First-principles data

r²SCAN molecular dynamics gives the recoil ejection of Si(OH) from the surface of α-quartz SiO2(10-10) with 7.6 vicinal silanols per nm² (kick along the outward normal to the group Si(OH) as a whole, which has 3 Si-O bonds to the surface and whose Si lies 1.35 Å below the highest atom, 1.31 nm² cell at 0 K, one trajectory after a recoil of 26.13 eV, the departing fragment being the kicked atoms with any ligands that hung on them, less any that have broken away) a force pulling the departing fragment back (at 60.38 fs) of 3.00 eV/Å, a force pulling the departing fragment back (at 92.8 fs) of -1.00 eV/Å, a force pulling the departing fragment back (at 125.58 fs) of -0.68 eV/Å and a force pulling the departing fragment back (at 152.47 fs) of 2.51 eV/Å. r²SCAN+rVV10 on r²SCAN geometries gives La interstitial in a-MgSiO₃ (charge +1, Fermi level at the gap centre, ⟨lowest-energy site⟩ averaged over the simulation cells) (remark: not checked against measurements; a learned potential made the glass) a solution energy (against bulk La) of -2.48 eV and a solution energy (against a free La atom) of -6.69 eV. DD-PBE0 on HSE06 geometries gives the (F_O–Mg_Hf) defect complex in HfO₂ (hafnium oxide) (space group Pca2₁, no. 29) (charge 0, spin 1/2, on the O site with 3 Hf at a mean 2.10 Å, about C1 symmetry, nucleus: Mg with 6 O at 2.08 to 2.30 Å and 1 F at 2.33 Å, part of the defect, 2.1 Å from the atom with the most spin) (remark: this charge is never the stable one; the electron may be partly the host's own; the isotropic part lacks core polarization) an isotropic ²⁵Mg hyperfine coupling a of 2.83 MHz and an axial ²⁵Mg hyperfine coupling b (A∥ = a + 2b) of -0.24 MHz. DD-r²SCAN predicts that Cl on Te's site in ZnTe (space group F-43m) (net spin 1 μB at charge 0 and 0 μB at charge -1) (remark: one charge is never the lowest (negative U); one vibration describes it poorly; such barriers missed their lab check, and real ones can be far lower) has a classical capture barrier from the configuration-coordinate curves (electron capture at charge 0) of 0.21 eV and a classical capture barrier from the configuration-coordinate curves (hole capture at charge -1) of 1.32 eV.